Computed values

Compound  Symmetry  Theory  Remark  Result
Sr6Co3FeO12  C2  r²SCAN+U and PBEsol+U  -  electronic permittivity 5.50; ionic permittivity 12.0; refractive index 2.35; birefringence 0.447; reflectance below the gap 0.162; electronic polarisability 41.1 Å³ per formula unit
LiSrBO3  P21/c  r2SCAN  without LO-TO splitting  top optical phonon 1311 cm-1